Q: What does vdW-DF2 give for Cs5RbCl2Br4 (C2/m)?
A: The volume is 47.2 Å^3/atom.

Q: What does r2SCAN+SOC give for Pt5 Y1 (F-43m, #216)?
A: The volume is 17.4 Å^3/atom.